First-principles data

Q: What does r2SCAN give for potassium beryllium phosphate in Pna2$_{1}$?
A: The rms displacement along one axis at 298 K (K) is 0.130 Å, the rms displacement along one axis at 298 K (Be) is 0.084 Å, the rms displacement along one axis at 298 K (P) is 0.072 Å and the rms displacement along one axis at 298 K (O) is 0.105 Å.

Q: What does r²SCAN+rVV10 give for CuSbAs2 in I-42d?
A: The rms displacement along one axis at 298 K (Cu) is 0.115 Å, the rms displacement along one axis at 298 K (Sb) is 0.100 Å and the rms displacement along one axis at 298 K (As) is 0.104 Å.

Q: What does r²SCAN+U+rVV10 give for CsVCl3 in P63/mmc?
A: The rms displacement along one axis at 298 K (Cs) is 0.154 Å, the rms displacement along one axis at 298 K (V) is 0.114 Å and the rms displacement along one axis at 298 K (Cl) is 0.132 Å.

Q: What does r2SCAN give for gallium niobate in C2/m?
A: The rms displacement along one axis at 298 K (Ga) is 0.067 Å, the rms displacement along one axis at 298 K (Nb) is 0.060 Å and the rms displacement along one axis at 298 K (O) is 0.085 Å.

Task: estimate the r2SCAN result for Bi$_{2}$MgHfO$_{6}$ in P2$_{1}$/c.
Answer: rms displacement along one axis at 298 K (Bi) 0.087 Å, rms displacement along one axis at 298 K (Mg) 0.077 Å, rms displacement along one axis at 298 K (Hf) 0.068 Å and rms displacement along one axis at 298 K (O) 0.092 Å

Task: estimate the r2SCAN result for La$_{3}$CuO$_{2}$S$_{3}$ in Pnma.
Answer: rms displacement along one axis at 298 K (La) 0.078 Å, rms displacement along one axis at 298 K (Cu) 0.108 Å, rms displacement along one axis at 298 K (O) 0.083 Å and rms displacement along one axis at 298 K (S) 0.088 Å

Task: estimate the r2SCAN result for ZrFe$_{6}$Ge$_{6}$ in P6/mmm.
Answer: rms displacement along one axis at 298 K (Zr) 0.065 Å, rms displacement along one axis at 298 K (Fe) 0.064 Å and rms displacement along one axis at 298 K (Ge) 0.072 Å

Task: estimate the r2SCAN result for α-calcium.
Answer: rms displacement along one axis at 298 K (Ca) 0.153 Å